Simulation summary

At the r²SCAN+rVV10 level, wurtzite GaN with Mg on 12.5% of the cation sites and W on 4.17% of the cation sites (stress-free, one quasi-random Ga40Mg6W2N48 cell) shows a mean net Bader charge of Ga of 1.66 e, a mean net Bader charge of Mg of 1.70 e, a mean net Bader charge of W of 2.48 e and a mean net Bader charge of N of -1.70 e.
At the PBE0-D3(BJ)/SMD//B3LYP-D4 level, the aqueous cleavage of the Si-O bond of Si(OH)2-O in the ring Si(OH)2O(SiH2O)4 (a cluster model of SiO2) by HF with H3PO4 (3 further explicit waters, etchant at 1 mol/L, its parts already together, associative path) (remark: this method missed its lab check; the change with temperature is unreliable) shows a common logarithm of the transition-state theory (TST) rate per bond per second with 1 molar pre-associated etchant at 80 °C of 4.2 and a common logarithm of the transition-state theory (TST) rate per bond per second with 1 molar pre-associated etchant at 160 °C of 3.8.
According to binary-encounter-Bethe (BEB) theory on Hartree-Fock orbitals with an ωB97M-V threshold, gaseous Cu(O2CH)2 (name: bis(formato)copper) (remark: not checked against measurements; its ionization threshold is unsure) has a Maxwellian EII rate coefficient at kT_e = 2 eV of 6.9e-17 m³/s, a Maxwellian EII rate coefficient at kT_e = 3 eV of 8.1e-16 m³/s and a Maxwellian EII rate coefficient at kT_e = 5 eV of 7.4e-15 m³/s.
According to B3LYP-D4/C-PCM, the second intermediate in the aqueous cleavage of the Si-Si bond of SiH3-SiH3 (a cluster model of silicon) by NH2O⁻ (3 further explicit waters, etchant at 1 mol/L, associative path; at this point: with the bond broken and a new group on the center) has an interatomic distance r(Si-Si) for the bond to the departing group of 4.696 Å.